Calculated properties

r²SCAN+rVV10 run on Ag2Cd5In4Se12 [I-4] finished: mass density = 5.58 g cm⁻³, energy relative to competing phases = 5 meV/atom, cohesion energy = 3.07 eV/atom
r²SCAN+rVV10 run on BaSn3 [P63/mmc] finished: enthalpy of formation = -0.54 eV/atom [measured: formation enthalpy -46.5 kcal/mol (298 K)]
r²SCAN run on zinc blende ZnSe finished: electron density-of-states effective mass = 0.129 m_e, effective electron mass m_n* in the direction of lowest mass = 0.134 m_e, heaviest principal electron mass = 0.134 m_e, energy of the next band above the CBM at the same k-point, relative to the CBM = 4.45 eV, DOS effective mass m_d* for holes = 1.967 m_e, smallest principal effective mass of holes = 0.652 m_e [measured: electron mass 0.17 m_e (zincblende, 300 K, density-of-states), hole mass 0.6 m_e (density-of-states)]
HSE run on CsSbO(OH)4 [P-1] finished: theoretical smallest direct gap = 5.49 eV, theoretical SOC-corrected band gap = 5.44 eV, mass density = 3.95 g cm⁻³, energy relative to competing phases = -30 meV/atom
PBEsol, for the best-conducting or the mean polarisation run on MgZr2S4 [P2/m], wavelength: 633, thickness: 10 finished: lowest plasmon energy for the most conductive or the average polarisation = 1.66 eV
GGA-PBE run on NaLiW2N2F8 [P-4m2] finished: V/N = 16.0 A^3/atom
anisotropic Eliashberg theory in PBEsol run on ZrNb7 [R-3m] finished: T_c (aniso. Eliashberg) = 16.8 K
r²SCAN run on laurionite-type lead hydroxyiodide finished: mass density = 6.59 g cm⁻³, energy relative to competing phases = -33 meV/atom, cohesion energy = 3.36 eV/atom [measured: density 6.827 g/cm³ (iodolaurionite, single crystal, 288 K, specific gravity)]